Ru(chd)(CO)3 adsorbed on Ru(0001) precovered with 10.1 H per nm², 1.59 nm² cell, chd: 1,3-cyclohexadiene / rev-vdW-DF2 (remark: this method missed its lab check on clean surfaces; the search may have missed a lower arrangement of the layer) / adsorption energy E_ads (negative = bound): -3.13 eV / coverage-induced change in adsorption energy from the clean surface (positive if weaker): 0.61 eV
SiMe3(OEt) adsorbed on α-cristobalite SiO2(101) with 4.9 single silanols per nm², coverage 0.61 per nm², intact / HSE06-D3//r²SCAN+rVV10 (remark: the same calculation in r2SCAN+rVV10 missed its lab check) / adsorption energy (negative if bound): -0.93 eV
Zn(N(CH3)2)(C2H5) adsorbed on Mo(110) / optB88-vdW//rev-vdW-DF2 (remark: the same calculation in rev-vdW-DF2 missed its lab check) / adsorption energy E_ads (negative = bound): -2.76 eV / formation energy relative to Zn(s), CH4(g), NH3(g) and H2(g): 1.65 eV
H2O adsorbed on Cl-terminated Si(111), with one Cl on each top Si atom, coverage 0.87 per nm², intact / HSE06-D3//r²SCAN+rVV10 (remark: not checked against measurements) / adsorption energy (negative if bound): -0.12 eV
Hf(OiPr)4 adsorbed on hydroxylated anatase TiO2(001), with 4.7 terminal OH per nm², coverage 0.39 per nm², intact / RPBE-D3//r²SCAN+rVV10 (remark: not checked against measurements; distant slab atoms move, so it may depend on the cell's size; the real surface's reconstruction is left out; counts from the monomer, though the vapour can be largely dimers) / adsorption energy (negative if bound): -1.67 eV
fluorinated m-HfO2(-111) (18.3 F/nm²) with adsorbed SiH2, coverage 0.76 per nm², intact / HSE06-D3//r²SCAN+rVV10 (remark: not checked against measurements; the surface is metastable, as it has a lower form; a bond of the surface opens) / adsorption energy (negative if bound): -1.40 eV
Si(OEt)4 adsorbed on β-Si3N4(0001) with 6.0 NH2 and 6.0 NH per nm², coverage 0.67 per nm², intact / r²SCAN+rVV10 (remark: not checked against measurements) / adsorption energy (negative if bound): -0.84 eV
dicobalt hexacarbonyl tert-butylacetylene adsorbed on amorphous Al2O3 with 7.2 OH per nm², coverage 0.45 per nm², intact / RPBE-D3//r²SCAN+rVV10 (remark: not checked against measurements; one small patch, and a learned potential made the glass; the surface is metastable, as it has a lower form) / adsorption energy (negative if bound): -1.06 eV
Ti(NMe2)4 adsorbed on a free monolayer of MoS2, with one top S in 16 missing, coverage 0.72 per nm², intact / HSE06-D3//r²SCAN+rVV10 (remark: not checked against measurements; the gap nearly closes, so it's sensitive to the cell and method) / adsorption energy (negative if bound): -1.08 eV
(CH3)2NNH2_ads on iridium (111) / rev-vdW-DF2 (remark: this method missed its lab check) / adsorption energy E_ads (negative = bound): -1.85 eV / E_f [CH4(g)/NH3(g)/H2(g) reference]: 1.55 eV
fluorinated m-ZrO2(-111) (18.0 F/nm²) with adsorbed AsH3, coverage 0.75 per nm², intact / ωB97M-V//r²SCAN+rVV10 (remark: not checked against measurements; the surface is metastable, as it has a lower form; a bond of the surface opens) / adsorption energy (negative if bound): -0.54 eV
RuCp2 adsorbed on TiN(111), with a full layer of O in the places of the next N, and H on one O in three, coverage 1.08 per nm², intact / RPA@PBEsol//r²SCAN+rVV10 (remark: not checked against measurements; an idealized termination) / adsorption energy (negative if bound): -0.83 eV